Simulation summary

formula	space group	method	layer thickness between outermost atomic planes [Å]	lattice strain on going from bulk to free-standing monolayer [%]	d_interlayer (bulk) [Å]	closest atomic contact between neighboring layers [Å]
BiSb	R3m, #160	r2SCAN+rVV10	1.67	-5.9	3.89	3.47